Computed values

polar orthorhombic (Pca21) ZrO2 with Ga on 6.25% of the cation sites and compensating vacancies on 1.56% of the O sites, stress-free, one quasi-random Zr30Ga2O63 cell, uniform polarization reversal with the polar and spacer layers swapping roles; LDA (remark: the same calculation in r2SCAN+rVV10 missed its lab check; real films switch at far lower fields); intrinsic coercive field from the path's steepest slope (forward): 9.1 MV/cm; intrinsic coercive field from the path's steepest slope (backward): 5.6 MV/cm
lanthanum-doped Hf0.5Zr0.5O2 in the polar Pca2_1 phase, La on 6.25% of cation sites with compensating V_O on 1.56% of O sites, ε = -1% (biaxial), (111) film, Hf15Zr15La2O63 SQS supercell, uniform P reversal along the tetragonal-mediated path; PBEsol (remark: the same calculation in r2SCAN+rVV10 missed its lab check; the tetragonal structure is distorted; real films switch at far lower fields); intrinsic coercive field from the path's steepest slope (forward): 8.1 MV/cm; intrinsic coercive field from the path's steepest slope (backward): 10.6 MV/cm
polar orthorhombic (Pca21) ZrO2 with Ce on 12.5% of the cation sites, stress-free, one quasi-random Zr28Ce4O64 cell, uniform polarization reversal with oxygen crossing the cation planes, through Pbcm; r²SCAN+rVV10 (remark: this method missed its lab check; real films switch at far lower fields); intrinsic coercive field from the path's steepest slope (forward): 12.6 MV/cm; intrinsic coercive field from the path's steepest slope (backward): 12.6 MV/cm
polar o-Hf0.5Zr0.5O2 with 3.12% of the cations replaced by C, zero stress, single Zr16Hf15CO64 SQS cell, homogeneous polarization switching with polar and spacer layers interchanged; r²SCAN+rVV10 (remark: this method missed its lab check; real films switch at far lower fields); intrinsic coercive field from the path's steepest slope (forward): 13.4 MV/cm; intrinsic coercive field from the path's steepest slope (backward): 7.8 MV/cm
charge-compensated Y/Ce co-doped polar orthorhombic Hf0.5Zr0.5O2 (Pca2_1) with Y on 6.25% and Ce on 3.12% of cation sites and vacancies on 1.56% of O sites, zero stress, single Zr15Hf14Y2CeO63 SQS cell, homogeneous polarization switching with polar and spacer layers interchanged; PBEsol (remark: the same calculation in r2SCAN+rVV10 missed its lab check; real films switch at far lower fields); intrinsic coercive field from the path's steepest slope (forward): 10.2 MV/cm; intrinsic coercive field from the path's steepest slope (backward): 6.8 MV/cm
polar orthorhombic (Pca21) ZrO2 with uncompensated vacancies on 4.69% of the O sites, stress-free, Zr32O61 cell, uniform polarization reversal with oxygen crossing the cation planes, through Pbcm; LDA (remark: the same calculation in r2SCAN+rVV10 missed its lab check; real films switch at far lower fields); intrinsic coercive field from the path's steepest slope (forward): 10.9 MV/cm; intrinsic coercive field from the path's steepest slope (backward): 10.8 MV/cm
polar o-Hf0.5Zr0.5O2 with 6.25% of the cations replaced by Ce, ε = 0% (biaxial), (111) film, Hf15Zr15Ce2O64 SQS supercell, uniform P reversal along the tetragonal-mediated path; r²SCAN+rVV10 (remark: this method missed its lab check; real films switch at far lower fields); intrinsic coercive field from the path's steepest slope (forward): 12.2 MV/cm; intrinsic coercive field from the path's steepest slope (backward): 12.3 MV/cm
w-AlN, biaxially strained (-2%) (0001) film, coherent polarization reversal through the layered hexagonal phase; r2SCAN (remark: the same calculation in r2SCAN+rVV10 missed its lab check; real films switch at far lower fields); intrinsic coercive field from the path's steepest slope (forward): 47.7 MV/cm; intrinsic coercive field from the path's steepest slope (backward): 47.7 MV/cm